Formula, Space group, Case, Method, Remark, Result
AlCuTi, I4mm, "V_Cu[0] defect, 27-atom host supercell", LDA, -, DOS within ~0.4 eV of E_F 0.780 states/eV per atom
AlPd₂, Pnma, "Au_Pd defect (site 2 of 2), 1 out of 16", vdW-DF3-opt2, -, DOS within ~0.4 eV of E_F 0.344 states/eV per atom
BaCu₂P₂, P4/nmm, -, PBEsol, -, DOS within ~0.4 eV of E_F 0.345 states/eV per atom
C₄Hf₆N₃Ti, R3m, "O_N defect (site 3 of 3), 1 out of 12", PBEsol, doubtful, DOS within ~0.4 eV of E_F 0.234 states/eV per atom
Mg₅Y, R32, "Cᵢ[0] defect, 24-atom host supercell", LAK, -, DOS within ~0.4 eV of E_F 0.502 states/eV per atom
AgLa₂Pd₄Sb₃, P4̄m2, "V_Sb[0] defect (4-fold site), 30-atom host supercell", r²SCAN+SOC, -, DOS within ~0.4 eV of E_F 0.498 states/eV per atom
Cu₂NiRu₆, Immm, -, r²SCAN, -, "DOS within ~0.4 eV of E_F 0.829 states/eV per atom; energy of mixing ΔE_mix (reference states: NiCu₈ and NiRu₈, both in space group I4/mmm) 44.32 meV per atom"
AlAs₃B₃P, Pm, "P_Al[0] defect, 32-atom host supercell", HSE06, -, DOS within ~0.4 eV of E_F 0.044 states/eV per atom